{"formula": "a-InGaZnO₄ cooled at a rate of 270 × 10¹² K/s", "case": "O atom (bonded to 3 In at 2.04 to 2.15 Å), defect-free, melt-quenched sample 8", "xc": "HSE06 on r2SCAN geometries", "remark": "such values missed their lab check; a learned potential made the glass", "¹⁷O NMR quadrupolar coupling parameter C_Q [MHz]": 4.63}